DFT results

| compound | space group | functional | remark | formation energy [eV per atom] |
|---|---|---|---|---|
| TaW2MoSe8 | P-6m2 | PBE+D3(BJ) | - | -0.64 |
| Zr10Al3As3 | P-62m | GGA-PBE | - | -0.71 |
| Cs2Pb2Br3I3 | Cmmm | SevenNet-0 (machine-learned potential) | - | -1.28 |
| InGaSe2 | R3m | r2SCAN+D3(BJ) | doubtful: it includes the strain energy of another functional's geometry | -0.65 |